indium gallium zinc oxide InGaZnO4 in P2/m, monoclinic, (N_O + V_In) complex, Ga and Zn ordered in rows, charge 0, spin 1, on the In site with 6 O at a mean 2.19 Å and the O site with 1 Ga and 3 In at a mean 2.15 Å, about C1 symmetry, nucleus: In with 5 O at 2.10 to 2.24 Å and 1 N at 2.36 Å, 2.36 Å from the atom with the most spin by HSE -> NQCC of ¹¹⁵In 183 MHz, quadrupolar asymmetry parameter ηQ 0.49, local spin population from Voronoi analysis 0.040 electrons, PAW-sphere s spin population of the atom 0.012 electrons, net p-electron spin within the atom's projector augmented-wave sphere 0.019 electrons, Nd↑ − Nd↓ in the atom's PAW sphere 0.011 electrons
amorphous SiO2 with 4.1 OH/nm², (cyclopentadienyl)tris(dimethylamido)hafnium adsorbed on a full inhibitor layer of butanoic acid (bound by nPrCOOH + OH* → C4H7O2* + H2O; 3.4 per nm²), less one molecule per cell,, 1.45 nm² cell, gas at 10 Pa by transition-state theory on ωB97M-V//r2SCAN+rVV10 (remark: not checked against measurements; one patch of a glass that a learned potential made; the slab has a lower form; with estimated vibrations) -> log10(equilibrium coverage) of the molecularly adsorbed species at 250 °C, as a fraction of sites and with reactions neglected -3.5